DFT results

DFT-PBEsol predicts that N diffusion along the coincidence interface of Rh(111) with N-terminated WC-type TaN(0001) (matched at 16:13 surface cells, rotated by 13.9°, TaN strained by 1.5% and 1.5%) (remark: the same calculation in r2SCAN missed its lab check; an idealized interface) has a segregation energy relative to the most stable site in bulk Rh (negative = favourable) of -0.07 eV. DFT-PBEsol predicts that Cu diffusion along the Σ7 (321)[-111] symmetric tilt grain boundary in fcc Rh (remark: the same calculation in r2SCAN missed its lab check) has a segregation energy relative to the most stable site in bulk Rh (negative = favourable) of -0.26 eV. RPBE predicts that F diffusion along the coincidence interface of Rh(111) with N-terminated wurtzite AlN(000-1) (commensurate 4:3 interface supercell, rotated 30°, AlN strained -0.1%/-0.1%) (remark: the same calculation in r2SCAN missed its lab check; an idealized interface) has a segregation energy relative to the most stable site in bulk Rh (negative = favourable) of -2.03 eV. DFT-r2SCAN predicts that Si diffusion along the coherent interface of Rh(111) with Ru(0001) (near-coincidence match 1:1, rotated through 0°, Ru layer strained in plane by -0.6% and -0.6%) (remark: this method missed its lab check; an idealized interface) has a segregation energy relative to the most stable site in bulk Rh (negative = favourable) of 0.05 eV.